r²SCAN run on zinc-blende AlP (F-43m), +2% biaxial strain in the (001) plane finished: E_strain = 6.857 meV atom⁻¹, average in-plane stress (σxx + σyy)/2 (tensile > 0) = 2.631 GPa
SevenNet-0 (machine-learned potential) run on zinc blende ZnS, (001) plane strained biaxially by +2.4% finished: E_strain = 6.206 meV atom⁻¹, average in-plane stress (σxx + σyy)/2 (tensile > 0) = 2.010 GPa
PET-OMAD-S (machine-learned potential) run on antifluorite Li2S (Fm-3m), under uniaxial strain of -1% in the [111] direction finished: E_strain = 0.357 meV atom⁻¹, uniaxial stress (tension positive) = -0.765 GPa
MACE-MPA-0 (machine-learned potential) run on In2GaN3 (P-3m1), (0001) plane strained biaxially by +2% finished: E_strain = 10.66 meV atom⁻¹, average in-plane stress (σxx + σyy)/2 (tensile > 0) = 6.900 GPa
r²SCAN run on tetragonal SrC2 (I4/mmm), under uniaxial strain of -1% in the [110] direction finished: E_strain = 0.644 meV atom⁻¹, uniaxial stress (tension positive) = -1.028 GPa
PBEsol run on In (I4/mmm), +1% uniaxial strain along [100] (remark: doubtful) finished: E_strain = -0.328 meV atom⁻¹
PBEsol run on antifluorite Li2O, (111) plane strained biaxially by -1.2% finished: E_strain = 1.757 meV atom⁻¹, average in-plane stress (σxx + σyy)/2 (tensile > 0) = -2.347 GPa
SCAN run on AlB3N4 (P-43m), sheared by +3.38% between the [110] and [001] axes finished: E_strain = 7.548 meV atom⁻¹, shear stress component = 10.25 GPa
rigid-ion Morse (force field) run on MgZnO2 (P4/mmm), sheared by +3% between the [001] and [100] axes finished: E_strain = 2.973 meV atom⁻¹, shear stress component = 3.419 GPa
Tersoff (force field) run on SiGe (P-3m1), +3% biaxial strain parallel to (0001), zero out-of-plane strain finished: E_strain = 24.46 meV atom⁻¹, average in-plane stress (σxx + σyy)/2 (tensile > 0) = 5.755 GPa
r²SCAN run on B1 SrSe, (001) plane strained biaxially by -3% finished: E_strain = 23.42 meV atom⁻¹, average in-plane stress (σxx + σyy)/2 (tensile > 0) = -4.231 GPa
PET-OMat-S (machine-learned potential) run on B6P (R-3m), +2.4% biaxial strain in the (0001) plane finished: E_strain = 15.80 meV atom⁻¹, average in-plane stress (σxx + σyy)/2 (tensile > 0) = 11.52 GPa
Stillinger-Weber (force field) run on zinc-blende CdS (F-43m), -2.25% biaxial strain in the (111) plane, other dimensions held finished: E_strain = 12.47 meV atom⁻¹, average in-plane stress (σxx + σyy)/2 (tensile > 0) = -3.727 GPa
MEAM (force field) run on Pt2Al3 (P-3m1), (0001) plane strained biaxially by -1.5% finished: E_strain = 7.678 meV atom⁻¹, average in-plane stress (σxx + σyy)/2 (tensile > 0) = -5.146 GPa
PBE+D3 run on ZnO (F-43m), +4.5% biaxial strain in the (111) plane finished: E_strain = 34.08 meV atom⁻¹, average in-plane stress (σxx + σyy)/2 (tensile > 0) = 9.632 GPa
GFN1-xTB (tight binding) run on L12 Ni3Si, under uniaxial strain of -2.4% in the [110] direction finished: E_strain = 1.293 meV atom⁻¹, uniaxial stress (tension positive) = -1.586 GPa
PBE+D3(BJ) run on 3C-SiC (F-43m), under uniaxial strain of -2.4% in the [110] direction finished: E_strain = 9.181 meV atom⁻¹, uniaxial stress (tension positive) = -11.90 GPa
PET-MAD-S 1.6+D3(BJ) (machine-learned potential) run on AlBNP (P3m1), -1.5% uniaxial strain along [1-100], other dimensions held finished: E_strain = 3.008 meV atom⁻¹, uniaxial stress (tension positive) = -5.686 GPa
PBEsol run on GaN, under uniaxial strain of -3% in the [0001] direction finished: E_strain = 11.25 meV atom⁻¹, uniaxial stress (tension positive) = -10.37 GPa
MACE-MPA-0+D3(BJ) (machine-learned potential) run on rock-salt CaSe (Fm-3m), +0.75% uniaxial strain along [001] finished: E_strain = 0.511 meV atom⁻¹, uniaxial stress (tension positive) = 0.836 GPa
PET-OMAD-S (machine-learned potential) run on AlBP2 (P-4m2), +2% strain along the [100] axis, no transverse cell relaxation finished: E_strain = 3.653 meV atom⁻¹, uniaxial stress (tension positive) = 3.740 GPa
PET-MAD-S 1.6 (machine-learned potential) run on AlN, under uniaxial strain of +0.75% in the [11-20] direction finished: E_strain = 0.620 meV atom⁻¹, uniaxial stress (tension positive) = 2.482 GPa
PET-OMat-S (machine-learned potential) run on zinc-blende InP (F-43m), -2.25% uniaxial strain along [001] finished: E_strain = 2.043 meV atom⁻¹, uniaxial stress (tension positive) = -1.107 GPa
RPBE run on rhombohedral KNbO3 (R3m), -2.25% biaxial strain parallel to (0001), zero out-of-plane strain finished: E_strain = 11.39 meV atom⁻¹, average in-plane stress (σxx + σyy)/2 (tensile > 0) = -5.553 GPa